Within r²SCAN+U+rVV10, the hexagonal NiCsBr₃(112̄0) surface [#194] (a half-occupied layer of CsNiBr termination above Br) is found to have a m_loc of the uppermost Ni sites of 1.62 μB.
Interstitial Cu in o'-P2O5 [Pnma] was studied in r²SCAN+rVV10 with HSE06 band edges (remark: further charges may be stable), where its (2+/+) thermodynamic transition level above the valence band edge equals 1.89 eV, its (2+/+) thermodynamic transition level below the conduction band edge equals 5.54 eV, its (+/−) thermodynamic transition level above the valence band edge equals 4.93 eV and its (+/−) thermodynamic transition level below the conduction band edge equals 2.51 eV.